Simulation summary

[PET-MAD-S 1.6 (machine-learned potential)] Cu4TeSe5 [Pmmn, no. 59], Sb substituting for Se (next to 4 Cu), site fraction 1/20: substitution energy = 1.14 eV
[SevenNet-l3i5+D3(BJ) (machine-learned potential)] Sr4O3F2 [C2/m, no. 12] (remark: without LO-TO splitting): maximum zone-center phonon frequency (no LO-TO splitting) = 398 cm^-1
[DFT-PBEsol] MnHfF6 [R-3]: formation energy = -3.21 eV atom⁻¹
[DFT-PBEsol] Zr2Ir3PtSi4 [P-4m2], neutral Ir vacancy (5-fold site), 40-atom cell: DOS within ~0.4 eV of E_F = 0.385 states/eV per atom
[rev-vdW-DF2] Ca2PbI6 [R-3m, no. 166], neutral I-site vacancy (site 3 of 3), supercell of 36 atoms: net spin magnetic moment per cell = 1 Bohr magnetons, max. atomic spin moment m_s = 0.109 Bohr magnetons
[DFT (r2SCAN)] InGa6As7 [I-4m2, no. 119], neutral As-site vacancy (site 2 of 4), supercell of 28 atoms: average outward breathing displacement of the defect's nearest neighbours = -0.078 Å, maximum atomic displacement in the host lattice = 0.623 Å
[r2SCAN+SOC] La3Ir8In [R3m, no. 160], Ge substituting for In, site fraction 1/4: DOS within ~0.4 eV of E_F = 0.823 states/eV per atom
[hybrid DFT (HSE06)] Pb5SSe2Te2 [C2/m, no. 12], (010) face, 8.8 Å thin film: E_vac − E_VBM = 4.98 eV
[GW (G₀W₀@r2SCAN)] Ge3Si13 [Pmm2, no. 25], neutral antisite Si on the Ge sublattice (site 3 of 3), supercell of 32 atoms: calculated largest gap near E_F = 1.042 eV, calculated E_LUMO − E_HOMO = 1.042 eV
[SOGGA] Sr2MgRh4As3 [C222], Sn substituting for As (4-fold site), 1 in 9 (remark: doubtful: it includes the strain energy of another functional's geometry): substitution energy = -0.06 eV
[DFT-PBEsol] NbWMo6 [P4/mmm, no. 123], neutral Mo-site vacancy (site 3 of 3), 32-atom simulation cell, with respect to the elemental phases: energy of formation = 3.43 eV
[hybrid DFT (HSE06)] Ag2SnS2Se [Cmc21, no. 36], (100) face, 18.3 Å thin film: surface energy σ = 0.12 J/m2
[r2SCAN+D3(BJ)-ATM] Mg2GeO4 [Fddd], (001) surface, 8.1 Å film: E_vac − E_VBM = 6.97 eV
[PET-OMat-S (machine-learned potential)] Zr2TiGa2 [P4/mbm, no. 127]: C44 = 93.59 GPa, Poisson's ratio ν_H in the Hill approximation = 0.260, polycrystalline longitudinal elastic wave velocity v_l = 5.499 km/s, polycrystalline transverse sound velocity = 3.130 km/s, Debye temperature Θ_D from the average sound velocity = 387.4 K
[hybrid DFT (HSE06)] Cr2WMoN4 [P3m1, no. 156]: formation energy = -0.13 eV atom⁻¹
[r2SCAN+D3(BJ)-ATM] Y8GaAl2 [P-1]: DOS within ~0.4 eV of E_F = 0.953 states/eV per atom
[vdW-DF2] Ga2AlPAs2 [C2, no. 5], Pb substituting for Ga (next to 3 As and 1 P), site fraction 1/12 (remark: doubtful: it includes the strain energy of another functional's geometry): substitution energy = 1.73 eV
[PET-OMat-S (machine-learned potential)] Ti7VC2N6 [P1], neutral Ti vacancy (site 6 of 7), 32-atom cell, from the pure elements: energy of formation = 4.93 eV
[DFT-PBEsol] ScInN2 [R3m, no. 160], Si substituting for N (site 1 of 8), site fraction 1/24 (remark: doubtful): net spin magnetic moment per cell = 0.170 Bohr magnetons, max. atomic spin moment m_s = 0.042 Bohr magnetons
[DFT-PBEsol] alpha-titanium [P63/mmc, no. 194], substitutional Pt dopant, site fraction 1/36: DOS within ~0.4 eV of E_F = 1.312 states/eV per atom
[DFT (r2SCAN)] Cd3ZnSe2Te2 [Pmm2, no. 25], In substituting for Cd (site 1 of 3), site fraction 1/12: calculated largest gap near E_F = 0.787 eV, calculated E_LUMO − E_HOMO = 0.000 eV
[DFT-PBEsol] Li3AlGa2O6 [Cm, no. 8], (010) face, 13.8 Å thin film: EA = 4.29 eV
[sX-LDA] Ba2PbNb2O8 [R-3m, no. 166]: calculated bandgap = 4.28 eV
[r2SCAN+D4] MgAg2SiS4 [I-42m, no. 121], neutral Mg-site vacancy, supercell of 32 atoms (remark: doubtful: the moment doesn't fit the electron count, so bands are partly filled on this k-mesh): net spin magnetic moment per cell = 1.778 Bohr magnetons, max. atomic spin moment m_s = 0.105 Bohr magnetons